Computed values

[r2SCAN+rVV10] LaYO3(100) grown on OsSb2(010): work of separation = 0.83 J/m2, closest atomic contact across the interface = 2.09 Å, interface dipole Δ = -0.86 eV
[r2SCAN+rVV10] ZrMo2(111) grown on FePt(101): work of separation = 4.68 J/m2, closest atomic contact across the interface = 2.70 Å, contact potential difference Φ(film) − Φ(substrate) = -0.11 eV
[r2SCAN+rVV10] Ag(111) on MgGa2O4(001) (spinel structure) (remark: this method failed a lab check: a work of adhesion's change between two substrates): work of separation = 0.67 J/m2, effective work of adhesion min(W_sep, 2γ_metal) = 0.67 J/m2, Young's contact angle = 117 deg
[r2SCAN+rVV10] B(10-11) grown on MgBe2N2(0001): work of separation = 1.64 J/m2, closest atomic contact across the interface = 1.61 Å, interface dipole Δ = 2.80 eV
[r2SCAN+rVV10] ZrN(100) grown on Cu3Al(001): work of separation = 2.08 J/m2, closest atomic contact across the interface = 2.10 Å, contact potential difference Φ(film) − Φ(substrate) = -2.60 eV
[r2SCAN+rVV10] P63/mmc Cr2AlC(0001) on Ibam Ba2ZnSb2(010) (remark: this method failed a lab check: work of separation): work of separation = 1.80 J/m2
[r2SCAN+rVV10] BiO2(100) grown on WSe2(0001): work of separation = 0.26 J/m2, closest atomic contact across the interface = 3.42 Å, interface dipole Δ = 0.04 eV
[r2SCAN+rVV10] ScPt(110) grown on AlInAs2(112) [zincblende (110)] (remark: this method failed a lab check: work of separation): work of separation = 1.87 J/m2
[r2SCAN+rVV10] Nb(110)/TaN-terminated TaN(11−21) (ε-TaN type) (remark: this method failed its lab check): work of separation = 3.93 J/m2, effective work of adhesion min(W_sep, 2γ_metal) = 3.93 J/m2, Young's contact angle = 54 deg
[r2SCAN+rVV10] HfH2(101) grown on Sc3InN(100): work of separation = 2.15 J/m2, closest atomic contact across the interface = 2.01 Å, contact potential difference Φ(film) − Φ(substrate) = 0.30 eV
[r2SCAN+rVV10] BaCl2(001) grown on rhombohedral Ga2O3(10-11): work of separation = 0.62 J/m2, closest atomic contact across the interface = 2.31 Å, interface dipole Δ = -1.02 eV
[r2SCAN+rVV10] Al(001)/N-terminated ε-Fe2N-type Ta2N(−12−11) (remark: this method failed its lab check): work of separation = 2.71 J/m2, effective work of adhesion min(W_sep, 2γ_metal) = 2.39 J/m2, Young's contact angle = 0 deg
[r2SCAN+rVV10] Zn(0001) on Ti-ended Ti2AlN(0001) (211 MAX structure) (remark: this method failed its lab check): work of separation = 3.40 J/m2, effective work of adhesion min(W_sep, 2γ_metal) = 1.15 J/m2, Young's contact angle = 0 deg
[r2SCAN+rVV10] Y2C3(100) grown on Pd(100): work of separation = 3.49 J/m2, closest atomic contact across the interface = 2.06 Å, contact potential difference Φ(film) − Φ(substrate) = -2.25 eV
[r2SCAN+rVV10] NdGaO3(100) grown on AlP(110): work of separation = 2.10 J/m2, closest atomic contact across the interface = 1.82 Å, interface dipole Δ = -1.79 eV
[r2SCAN+rVV10] ThSe(100) grown on Ti5Si3(10-10): work of separation = 2.46 J/m2, closest atomic contact across the interface = 2.48 Å, contact potential difference Φ(film) − Φ(substrate) = -0.82 eV
[r2SCAN+rVV10] Mg(0001) grown on VIr3(111): work of separation = 3.12 J/m2, closest atomic contact across the interface = 2.57 Å, contact potential difference Φ(film) − Φ(substrate) = -1.64 eV
[r2SCAN+rVV10] P42/nmc HfO2(001) on P-1 Ca2V2O7(101): work of separation = 0.82 J/m2, closest atomic contact across the interface = 1.86 Å, interface dipole Δ = 1.68 eV
[r2SCAN+rVV10] BaF2(110) grown on TiO2(110) [P42/mnm]: work of separation = 0.55 J/m2, closest atomic contact across the interface = 1.87 Å, interface dipole Δ = -1.58 eV
[r2SCAN+rVV10] CaSb2O6(10-12) grown on cubic C(100): work of separation = 1.50 J/m2, closest atomic contact across the interface = 1.38 Å, interface dipole Δ = 0.35 eV
[r2SCAN+rVV10] Gd3BiO3(100) grown on SiB3(110): work of separation = 2.03 J/m2, closest atomic contact across the interface = 1.45 Å, interface dipole Δ = -1.37 eV
[r2SCAN+rVV10] Ba4Ta2O9(10-12) grown on Mg2SiO4(100): work of separation = 1.23 J/m2, closest atomic contact across the interface = 1.89 Å, interface dipole Δ = -0.45 eV
[r2SCAN+rVV10] Ge(110) grown on rhombohedral BaTiO3(11-20): work of separation = 1.18 J/m2, closest atomic contact across the interface = 1.90 Å, interface dipole Δ = 1.37 eV
[r2SCAN+rVV10] RuAl(111) grown on SrGeTeO6(11-22) (remark: this method failed a lab check: work of separation): work of separation = 2.44 J/m2
[r2SCAN+rVV10] Pd(110) grown on V6Si5(011): work of separation = 4.61 J/m2, closest atomic contact across the interface = 2.25 Å, contact potential difference Φ(film) − Φ(substrate) = 1.02 eV
[r2SCAN+rVV10] ZrRh3(111) grown on FePt(101): work of separation = 4.63 J/m2, closest atomic contact across the interface = 2.60 Å, contact potential difference Φ(film) − Φ(substrate) = -0.20 eV
[r2SCAN+rVV10] DyCl3(001) grown on orthorhombic BaTiO3(100): work of separation = 0.28 J/m2, closest atomic contact across the interface = 2.81 Å, interface dipole Δ = -0.45 eV
[r2SCAN+rVV10] I4/mmm TiH2(101) on P-3m1 PtSe2(0001): work of separation = 0.84 J/m2, closest atomic contact across the interface = 2.43 Å, contact potential difference Φ(film) − Φ(substrate) = -0.79 eV
[r2SCAN+rVV10] NiAl(110) on BaO(001) (rock salt structure) (remark: this method failed a lab check: a work of adhesion's change between two substrates): work of separation = 0.97 J/m2, effective work of adhesion min(W_sep, 2γ_metal) = 0.97 J/m2, Young's contact angle = 121 deg
[r2SCAN+rVV10] TaB2(10-11) grown on TiS3(001) (remark: this method failed a lab check: work of separation): work of separation = 0.97 J/m2
[r2SCAN+rVV10] ZnSiAs2(110) grown on Ge(110): work of separation = 2.08 J/m2, minimum atom–atom separation across the interface = 2.39 Å, interface dipole Δ = -0.09 eV
[r2SCAN+rVV10] Ni(001)/rock salt-type LiF(001) (remark: this method failed a lab check: a work of adhesion's change between two substrates): work of separation = 0.42 J/m2, effective work of adhesion min(W_sep, 2γ_metal) = 0.42 J/m2, Young's contact angle = 149 deg